{"compound": "CoSi₂", "space_group": "Fm3̄m, cubic", "system": "brittle cleavage along a (111) sheet of Sc solutes occupying Co lattice sites, fluorite-type structure, 2.05 Sc per nm² (1 per 4 primitive surface cells), charge-neutral cell, cleaved between atomic planes 1.53 Å apart, Si-terminated on both sides", "method": "PBEsol on rescaled r²SCAN geometries", "remark": "not checked against measurements", "change in unrelaxed cleavage energy per Sc atom with respect to the pristine crystal [eV]": -1.19, "peak cohesive stress in unrelaxed cleavage, approximated by the stress at r2SCAN's peak-stress opening [GPa]": 27.0, "relative change in peak traction compared with the pure crystal, estimated at the r2SCAN peak opening [%]": -7.6}